First-principles data

YTa2Si2C (P4/mmm) by DFT-r2SCAN → E_f -0.6 eV/atom
PbSn2Te2Se (C2) by PET-OMAD-S (machine-learned potential) → E_f -0.4 eV/atom
WPtRu (P4/nmm, No. 129) by DFT-PBEsol → E_f -0.1 eV/atom
Y4CS3 (I4/mmm, No. 139) by DFT-HSE06 → E_f -1.8 eV/atom
BaZn2GeAl (I4mm) by DFT-PBEsol → E_f -0.3 eV/atom
Ni3Pb (Pm-3m, No. 221) by RPA@r2SCAN → E_f 0.1 eV/atom
Rh2CuAl3 (Cmmm) by r2SCAN+rVV10 → E_f -0.8 eV/atom
CdZnGeS4 (I-4, No. 82) by DFT-r2SCAN → E_f -0.7 eV/atom